Q: What does r²SCAN give for Cd2Ge3O8 (C2/m) (+1.2% uniaxial strain along [100])?
A: The E(ε) − E(0) is 0.682 meV/atom and the uniaxial stress σ (positive in tension) is 1.959 GPa.

Q: What does rigid-ion Morse (force field) give for Ba1 Ca1 O6 Ti2 (No. 25) (+2.4% biaxial strain in the (100) plane, other dimensions held) (remark: doubtful)?
A: The E(ε) − E(0) is 15.19 meV/atom and the average in-plane stress (tensile positive) is 7.832 GPa.

Q: What does GGA-PBEsol give for As2 Ba1 Co6 (No. 123) (+1.6% biaxial strain in the (001) plane) (remark: doubtful)?
A: The E(ε) − E(0) is 1.710 meV/atom.

Q: What does LDA give for ordered GeSe$_{0.5}$Te$_{0.5}$ (No. 8) (+3% biaxial strain in the (001) plane, other dimensions held)?
A: The E(ε) − E(0) is 13.30 meV/atom and the average in-plane stress (tensile positive) is 2.939 GPa.

Q: What does HSE06 give for Sc2CoAs (Amm2) (+1.2% biaxial strain in the (010) plane)?
A: The E(ε) − E(0) is 3.779 meV/atom and the average in-plane stress (tensile positive) is 2.908 GPa.

Task: estimate the r²SCAN result for Ag2 Se3 Sn1 (No. 36) (-1.5% biaxial strain in the (001) plane).
Answer: E(ε) − E(0) 2.587 meV/atom and average in-plane stress (tensile positive) -0.974 GPa

Q: What does PET-OMat-S (machine-learned potential) give for ordered TiSi$_{0.5}$Ge$_{0.5}$ (No. 47) (+3% shear strain between [001] and [100])?
A: The E(ε) − E(0) is 1.982 meV/atom and the τ is 1.430 GPa.

Q: What does CHGNet 0.3.0 (machine-learned potential) give for Hf1 Ir2 Sc1 (No. 131) (+3.6% uniaxial strain along [100], other dimensions held)?
A: The E(ε) − E(0) is 12.26 meV/atom and the uniaxial stress σ (positive in tension) is 6.473 GPa.

Task: estimate the PET-MAD-S 1.6 (machine-learned potential) result for Hf5Te4 (I4/m) (+0.5% biaxial strain in the (001) plane).
Answer: E(ε) − E(0) 0.562 meV/atom and average in-plane stress (tensile positive) 0.715 GPa

Task: estimate the PET-OMat-S (machine-learned potential) result for ditantalum boride (No. 140) (+3% uniaxial strain along [100], other dimensions held).
Answer: E(ε) − E(0) 17.86 meV/atom and uniaxial stress σ (positive in tension) 13.54 GPa

Q: What does LDA give for ZrTeSe4 (C2/m) (+1.5% biaxial strain in the (100) plane)?
A: The E(ε) − E(0) is 4.032 meV/atom and the average in-plane stress (tensile positive) is 1.643 GPa.

Q: What does MACE-MPA-0 (machine-learned potential) give for O10 Sn3 Sr4 (No. 139) (+2.4% biaxial strain in the (100) plane)?
A: The E(ε) − E(0) is 13.66 meV/atom and the average in-plane stress (tensile positive) is 5.968 GPa.

Q: What does MACE-MPA-0 (machine-learned potential) give for Ga2 In2 P3 Sb1 (No. 8) (+3% biaxial strain in the (010) plane, other dimensions held)?
A: The E(ε) − E(0) is 18.59 meV/atom and the average in-plane stress (tensile positive) is 3.579 GPa.

Q: What does MACE-MPA-0 (machine-learned potential) give for Ag2 Hg1 S4 Si1 (No. 31) (-3% biaxial strain in the (001) plane)?
A: The E(ε) − E(0) is 10.10 meV/atom and the average in-plane stress (tensile positive) is -2.297 GPa.

Task: estimate the SevenNet-0 (machine-learned potential) result for Co1 Ge1 Ti1 (No. 189) (+1.6% uniaxial strain along [0001]).
Answer: E(ε) − E(0) 0.929 meV/atom and uniaxial stress σ (positive in tension) 1.376 GPa

Q: What does PET-OMAD-S+D3(BJ) (machine-learned potential) give for La3 S7 Ta1 (No. 63) (+1% biaxial strain in the (001) plane)?
A: The E(ε) − E(0) is 1.536 meV/atom and the average in-plane stress (tensile positive) is 1.077 GPa.